With ωB97M-V/SMD//B3LYP-D4 with 12 explicit outer waters and a learned potential's vibrations, we obtain for the aqueous conversion of [In(C3H4N2)(H2O)5]³⁺ (octahedral, singlet, ligand bound by 1 ring N, protonated at ring N) to [In(C3H4N2)(H2O)6]³⁺ (pentagonal bipyramidal, singlet, ligand bound by 1 ring N, protonated at ring N) (balanced by liquid water; ligand, in any protonation state: pyrazole) (remark: not checked against measurements; unsure by about 10 kJ/mol) a standard Gibbs free energy change at 25 °C of 13.0 kJ mol⁻¹.

Calculations on the aqueous conversion of [Pb(C2O4)(H2O)2] (distorted seesaw, singlet, ligand bound by 2 carboxyl O) to [Pb(C2O4)(H2O)] (trigonal pyramidal, singlet, ligand bound by 2 carboxyl O) (balanced by liquid water; ligand, in any protonation state: oxalate) with LC-ωPBE-D3(BJ)/SMD//B3LYP-D4 with no outer waters (remark: not checked against measurements) yield a standard Gibbs free energy change at 25 °C of -4.8 kJ mol⁻¹.

With PBE0-D3(BJ)/SMD//B3LYP-D4 with no outer waters, we obtain for the aqueous conversion of [NbO(NH2OH)(OH)3(H2O)] (distorted octahedral, singlet, ligand bound by 1 O on N, protonated at amine N) to [NbO(NH2O)(OH)2(H2O)2] (pentagonal bipyramidal, singlet, ligand bound by 1 O on N and 1 amine N) (balanced by liquid water; ligand, in any protonation state: hydroxylamine) (remark: not checked against measurements) a standard Gibbs free energy change at 25 °C of -2.0 kJ mol⁻¹.

With r²SCAN-D4/SMD//B3LYP-D4 with no outer waters, we obtain for the aqueous conversion of [Sr(C2O4)(H2O)6] (square antiprismatic, singlet, ligand bound by 2 carboxyl O) to [Sr(C2O4)(H2O)7] (square antiprismatic, singlet, ligand bound by 1 carboxyl O) (balanced by liquid water; ligand, in any protonation state: oxalate) (remark: not checked against measurements) a standard Gibbs free energy change at 25 °C of 9.1 kJ mol⁻¹.

Calculations on the aqueous conversion of [BiF3(H2O)4] (capped trigonal prismatic, singlet) to [BiF3(H2O)3] (octahedral, singlet) (balanced with H2O(l)) with ωB97M-V/SMD//B3LYP-D4 with 12 explicit outer waters and a learned potential's vibrations (remark: not checked against measurements; unsure by about 10 kJ/mol) yield a standard Gibbs free energy change at 25 °C of 10.0 kJ mol⁻¹.

With r²SCAN-D4/SMD//B3LYP-D4 with no outer waters, we obtain for the aqueous conversion of [Zr(C3H2O4)2(H2O)4] (square antiprismatic, singlet, ligand bound by 4 carboxyl O) to [Zr(C3H2O4)(C3H3O4)(OH)(H2O)3] (pentagonal bipyramidal, singlet, ligand bound by 3 carboxyl O, protonated at carboxyl O) (balanced by liquid water; ligand, in any protonation state: malonate) (remark: not checked against measurements) a standard Gibbs free energy change at 25 °C of 7.9 kJ mol⁻¹.

Calculations on the aqueous conversion of [Cd(C3H2O4)(H2O)6] (distorted capped trigonal prismatic, singlet, ligand bound by 1 carboxyl O) to [Cd(C3H2O4)(H2O)3] (trigonal bipyramidal, singlet, ligand bound by 2 carboxyl O) (balanced by liquid water; ligand, in any protonation state: malonate) with PBE0-D3(BJ)/SMD//B3LYP-D4 with no outer waters (remark: not checked against measurements) yield a standard Gibbs free energy change at 25 °C of -20.6 kJ mol⁻¹.

With ωB97M-V/SMD//B3LYP-D4 with no outer waters, we obtain for the aqueous conversion of [Co(NO3)2(H2O)3] (distorted pentagonal bipyramidal, quartet, ligand bound by 4 O) to [Co(NO3)2(H2O)4] (octahedral, quartet, ligand bound by 2 O) (balanced by liquid water; ligand, in any protonation state: nitrate) (remark: not checked against measurements) a standard Gibbs free energy change at 25 °C of 5.7 kJ mol⁻¹.

Calculations on the aqueous conversion of [InF2(H2O)4]⁺ (octahedral, singlet) to [InF2(H2O)5]⁺ (pentagonal bipyramidal, singlet) (balanced with H2O(l)) with ωB97M-V/SMD//B3LYP-D4 with 12 explicit outer waters and a learned potential's vibrations (remark: not checked against measurements; unsure by about 10 kJ/mol) yield a standard Gibbs free energy change at 25 °C of 25.0 kJ mol⁻¹.

With PBE0-D3(BJ)/SMD//B3LYP-D4 with no outer waters, we obtain for the aqueous conversion of [Pb(NH3)(OH)(H2O)2]⁺ (distorted seesaw, singlet) to [Pb(NH3)(OH)(H2O)]⁺ (trigonal pyramidal, singlet) (balanced with H2O(l)) (remark: not checked against measurements) a standard Gibbs free energy change at 25 °C of -2.7 kJ mol⁻¹.

With ωB97M-V/SMD//B3LYP-D4 with no outer waters, we obtain for the aqueous conversion of [Cd(C2O4)(H2O)4] (octahedral, singlet, ligand bound by 2 carboxyl O) to [Cd(C2O4)(H2O)5] (pentagonal bipyramidal, singlet, ligand bound by 2 carboxyl O) (balanced by liquid water; ligand, in any protonation state: oxalate) (remark: not checked against measurements) a standard Gibbs free energy change at 25 °C of 3.5 kJ mol⁻¹.

With r²SCAN-D4/SMD//B3LYP-D4 with no outer waters, we obtain for the aqueous conversion of [Co(H2PO2)(H2O)5]⁺ (octahedral, quartet, ligand bound by 1 O) to [Co(H2PO2)(H2O)4]⁺ (trigonal bipyramidal, quartet, ligand bound by 1 O) (balanced by liquid water; ligand, in any protonation state: hypophosphite) (remark: not checked against measurements) a standard Gibbs free energy change at 25 °C of 23.1 kJ mol⁻¹.

Calculations on the aqueous conversion of [Cu(C3H4N2)2(H2O)4]²⁺ (octahedral, doublet, ligand bound by 2 ring N, protonated at ring N ×2) to [Cu(C3H4N2)2(H2O)3]²⁺ (square pyramidal, doublet, ligand bound by 2 ring N, protonated at ring N ×2) (balanced by liquid water; ligand, in any protonation state: pyrazole) with ωB97M-V/SMD//B3LYP-D4 with no outer waters (remark: not checked against measurements) yield a standard Gibbs free energy change at 25 °C of 2.0 kJ mol⁻¹.

Calculations on the aqueous conversion of [Ni(C2H6O2)(H2O)4]²⁺ (octahedral, triplet, ligand bound by 2 alcohol OH, protonated at coordinated alcohol O ×2) to [Ni(C2H6O2)(H2O)5]²⁺ (octahedral, triplet, ligand bound by 1 alcohol OH, protonated at alcohol O and coordinated alcohol O) (balanced by liquid water; ligand, in any protonation state: ethylene glycol) with ωB97M-V/SMD//B3LYP-D4 with no outer waters (remark: not checked against measurements) yield a standard Gibbs free energy change at 25 °C of 10.3 kJ mol⁻¹.

With ωB97M-V/SMD//B3LYP-D4 with no outer waters, we obtain for the aqueous conversion of [Cd(NO3)(H2O)5]⁺ (distorted pentagonal bipyramidal, singlet, ligand bound by 2 O) to [Cd(NO3)(H2O)5]⁺ (octahedral, singlet, ligand bound by 1 O) (ligand, in any protonation state: nitrate) (remark: not checked against measurements) a standard Gibbs free energy change at 25 °C of 8.9 kJ mol⁻¹.

Calculations on the aqueous conversion of [NbOCl2(OH)(H2O)2] (distorted octahedral, singlet) to [NbOCl2(OH)(H2O)] (square pyramidal, singlet) (balanced with H2O(l)) with PBE0-D3(BJ)/SMD//B3LYP-D4 with no outer waters (remark: not checked against measurements) yield a standard Gibbs free energy change at 25 °C of 14.3 kJ mol⁻¹.